Simulation summary

Q: What does r2SCAN give for an O atom (bonded to 3 In; 2.85 Å from the defect) at an O vacancy holding two H (charge +2; as one H on metal and a hydroxyl; the missing O was bonded to 1 In and 2 Ga; nearest metals Ga at 1.7 Å, Ga at 2.2 Å, In at 2.4 Å, In at 3.2 Å and Ga at 3.4 Å) in a-In-Ga-O (cation ratio In:Ga = 3:1) (remark: not checked against measurements; a learned potential made the glass; includes a lasting rearrangement of the glass; without the cell's charged background, about 0.2 eV higher per unit of positive charge; with the core hole its sign may differ)?
A: The initial-state O 1s binding-energy shift (relative to its element's mean in the defect-free film) is -0.35 eV and the initial-state O 1s binding-energy shift (relative to the same atom without the defect) is 0.34 eV.

Task: estimate the scalar-relativistic ωB97M-V result for an isolated neutral Mn–I atom pair (lowest electronic state found, classical scattering by the repulsive part of the potential, by centre-of-mass energy) (remark: not checked against measurements).
Answer: momentum-transfer cross section (at 100 eV) 4.64 Å², momentum-transfer cross section (at 300 eV) 2.86 Å², momentum-transfer cross section (at 1000 eV) 1.50 Å² and momentum-transfer cross section (at 3000 eV) 0.788 Å²

Task: estimate the transition-state theory on r²SCAN+rVV10 result for (cyclopentadienyl)tris(dimethylamido)hafnium adsorbed on a full inhibitor layer of HCOOH (bound by HCOOH + OH* → CHO2* + H2O; 6.7 per nm²), less one molecule per cell, on non-crystalline HfO<sub>2</sub> with 6.7 surface OH groups per square nanometer (1.19 nm² cell) (remark: not checked against measurements; one patch of a glass that a learned potential made; with estimated vibrations).
Answer: Arrhenius activation energy of molecular desorption (250 °C) 0.94 eV, log10 of the prefactor of molecular desorption in s⁻¹ (250 °C) 19.1, log10 of the rate constant of molecular desorption in s⁻¹ (150 °C) 7.9, log10 of the rate constant of molecular desorption in s⁻¹ (250 °C) 10.0 and log10 of the rate constant of molecular desorption in s⁻¹ (350 °C) 11.5

Q: What does r²SCAN+rVV10 give for a free-standing (111) film of 10 cation layers cut from polar orthorhombic (Pca21) ZrO2 (polar axis c, with 1 × (F⁻ added on the positive face and O replaced by F on the negative face) per 46 Å² cell) (remark: not checked against measurements)?
A: The mean bond length in cation layer 1 (counted from the polarization's positive face) is 2.139 Å, the mean bond length in cation layer 2 (counted from the polarization's positive face) is 2.148 Å, the mean bond length in cation layer 3 (counted from the polarization's positive face) is 2.149 Å, the mean bond length in cation layer 4 (counted from the polarization's positive face) is 2.148 Å, the mean bond length in cation layer 5 (counted from the polarization's positive face) is 2.148 Å and the mean bond length in cation layer 6 (counted from the polarization's positive face) is 2.148 Å.